Simulation summary

## Si0.5Ge0.5(100) with Si–OH and Ge–H on every dimer, alternating sides along the dimer row, Ru atom (bonded to 4 O) of intact adsorbed RuO4, areal coverage of 0.82 per square nanometer
PBEsol ΔSCF on r²SCAN+rVV10 geometries results
remark: not checked against measurements; one random arrangement of the alloy; at best metastable, as a reacted form is lower; a bond of the surface opens; less sure, as electrons probably drifted into a level that the hole pulls down; less sure for a transition metal in a compound
core-level Ru 3d5/2 binding-energy shift (relative to Ru bonded to 4 O in gaseous RuO4): -6.79 eV

## carbon [Fd-3m, cubic], complex of a Mg substitutional and a B substitutional (Mg_C–B_C), charge 0, spin 1/2, about Cs symmetry, nucleus: Mg with 11 C at 1.87 to 2.59 Å and 1 B at 1.88 Å, part of the defect, 1.92 Å from the atom with the most spin
PBEsol on HSE06 geometries results
quadrupole coupling eQVzz/h of ²⁵Mg: -23.6 MHz
net spin on the atom (in its Voronoi cell): 0.061 electrons

## bare Al(111), ordered monolayer of the carboxylic acid C5H10O2 (R-COOH → RCOO* + ½ H2, R = butyl), 3.63 molecules per nm², 1 per cell
BEEF-vdW on rev-vdW-DF2 geometries results
remark: not checked against measurements
work function of the uncoated surface: 4.29 eV

## TaN [Fm-3m], free-standing 0.43 nm diameter [100] nanowire, 6 atoms per repeat, as Ta3N3
RPBE on rescaled r²SCAN geometries results
density of states at the Fermi level: 0.816 states/(eV atom)

## wurtzite ZnO with Ca on 25% of the cation sites, (0001) film at +2% biaxial strain, one quasi-random Zn36Ca12O48 cell
r²SCAN+rVV10 results
remark: not checked against measurements
static permittivity perpendicular to c (at fixed strain): 8.73
static permittivity along c (at fixed strain): 11.09

## CCCHO(a) → HCO(a) + C2(a) on the iridium (100) surface
rev-vdW-DF2 results
remark: not checked against measurements
reaction energy (each species adsorbed separately): 0.11 eV

## monolayer of MoS2 with S replaced by Cl at 1.4 per nm², recoil ejection of Cl from the surface, outermost surface Cl, 3-fold coordinated to Mo, kicked straight out along the normal, lateral cell area 1.40 nm², 0 K
r²SCAN+rVV10 on r²SCAN geometries results
remark: not checked against measurements
frozen-atom removal energy (to take neutral Cl far away with every atom frozen): 3.17 eV

## gallium(III) arsenide, substitutional O on the As site (O_As), charge state 0, 1 unpaired spin, O displaced from the lattice site
HSE06 (partly with r²SCAN force constants) + T-matrix results
remark: not checked against measurements; leaves out scattering by the defect's spin or reorientation
lowest resonant phonon-scattering frequency (sharp or broad, from the scattering phase shifts): 3.6 THz

## Br-terminated Si(111) (one Br per surface Si atom), etch step (*Si)3SiBr + NH3(g) → (*Si)3Si(NH2) + HBr(g) (NH3 replacing Br), 1.15 nm² surface cell
HSE06-D3(BJ)//r²SCAN+rVV10 with a CCSD(T) cluster correction results
remark: not checked against measurements
adsorption energy before reaction (negative if bound): -0.15 eV
reaction energy (from the separated reactants to the separated products): 0.44 eV
reaction energy (from the separated reactants to the adsorbed products, before desorption): 0.18 eV
desorption energy of the gaseous product: 0.26 eV

## metathesis reaction AlH(CH3)2 + SiH4 → AlH2(CH3) + SiH3CH3 in the gas phase
ωB97X-D3(BJ) results
Al-C distance (reacting bond in the first reactant): 1.95 Å
Al-C Mayer bond order (reacting bond in the first reactant): 1.06
Hirshfeld charge on the Al in the first reactant: 0.55 e
Si-H distance (reacting bond in the second reactant): 1.48 Å
Si-H Mayer bond order (reacting bond in the second reactant): 0.96
Hirshfeld charge on the Si in the second reactant: 0.29 e

## CuAu-I ordered In0.5Ga0.5As, Br diffusing interstitially, an ordered alloy, path: the lowest for long-range travel within one plane, charge +1
DFT-r2SCAN results
remark: a rival form or path lies close; not checked against measurements
lowest principal value of the saddle's elastic dipole less the ground state's orientation average (positive if it expands the crystal): -3.0 eV
middle principal value of the saddle's elastic dipole less the ground state's orientation average (positive if it expands the crystal): -1.2 eV
highest principal value of the saddle's elastic dipole less the ground state's orientation average (positive if it expands the crystal): 9.4 eV

## SiH3N(CH3)2 adsorbed on the PF3-precovered (2.6 nm⁻²), Ni/Si-terminated NiSi(111) surface, surface cell area 1.16 nm²
RPBE//rev-vdW-DF2 results
remark: the same calculation in rev-vdW-DF2 missed its lab check on clean surfaces; the layer rearranges into a higher form than its reference, and a lower one may exist; an adsorbed state may be short-lived
adsorption energy (negative if bound): 0.41 eV

## vitreous WO3, reaction W-O + H2S → W-SH + H-O of one molecule with one W-O bond, in the activated complex for reaction at W in 5-fold O coordination, cleaving a typical 2.02 Å bond to O that links 2 W at an angle of 170°
r²SCAN+rVV10 results
remark: a learned potential made the glass; its cells are open ones, with large voids; the attacked bond doesn't fully break
distance from the attacked W to the leaving O: 2.42 Å
distance from the attacked W to the molecule's S: 2.58 Å
distance from the molecule's S to the transferred H: 1.87 Å
distance from the leaving O to the transferred H: 1.07 Å

## Si2H6 adsorbed on Si-terminated MnP-structured RhSi(011) (b < a < c) precovered with 12.6 Si nm⁻², surface cell area 1.58 nm²
rev-vdW-DF2 results
remark: the search may have missed a lower arrangement of the layer
Si-H bond length within the adsorbate: 1.50 Å
Si-Si bond length within the adsorbate: 2.35 Å

## reaction Si2Cl6* → 2 SiCl3* on Si/Ti-terminated C54-TiSi2(131) (axes a < b < c)
harmonic transition-state theory on r²SCAN+rVV10//rev-vdW-DF2 results
remark: the same calculation in rev-vdW-DF2 missed its lab check on barriers; the path may rise further; only an estimate, as no saddle converged
log10 of the forward rate constant in s⁻¹ (200 °C): 7.4
log10 of the forward rate constant in s⁻¹ (300 °C): 8.3
log10 of the forward rate constant in s⁻¹ (400 °C): 9.0
log10 of the backward rate constant in s⁻¹ (300 °C, per site at unit coverages): -16.8
log10 of the reaction probability per collision from the gas (300 °C): 0.0

## an extra N atom in amorphous Ti35Si22N43, in one cell, at the most stable site, with nearby atoms Si 1.69, Ti 1.98, Ti 2.04, Ti 2.11 Å away, without zero-point energy
RPBE on rescaled r²SCAN geometries results
remark: not checked against measurements; a learned potential made the glass
solution energy at the most stable site (per atom, from N2 gas): -1.05 eV